Simulation summary

Task: estimate the LAK on r2SCAN geometries result for a Zn atom (bonded to 4 O; 3.59 Å from the defect) at interstitial H (charge +1; as a hydroxyl; nearest metals Zn at 2.4 Å, Ga at 2.5 Å, Ga at 2.5 Å, In at 2.6 Å and In at 3.0 Å) in low-density amorphous InGaZnO4 (5.53 g/cm³) (remark: such values missed their lab check; a learned potential made the glass; the sign means little, as η is near 1).
Answer: nuclear quadrupole coupling constant C_Q of ⁶⁷Zn 24.0 MHz